HSE06 on r2SCAN+rVV10 geometries gives the MoS₂/Ga₂S₃ heterobilayer with polar α-In₂Se₃-type Ga₂S₃ (2×2 on √3×√3 cells, rotated by 30°, the polar layer strained to fit, the polar layer's dipole away from MoS2, which lies on its sixfold side) (remark: not checked against measurements) a VBO (MoS₂ − polar layer) of 1.253 eV, a valence-band maximum (VBM) energy of MoS₂ aligned to the vacuum beneath the polar layer of -4.774 eV, a CBM of MoS₂ relative to the CBM of the polar layer of 0.807 eV and a MoS₂ CB edge vs. vacuum below the polar layer of -2.599 eV.